{"formula": "ThCr2Si2-type Ni2KSe2", "case": "at 3 GPa", "xc": "DFT-PBE", "DOS near EF (about ±0.2 eV) [states/eV per atom]": 1.092}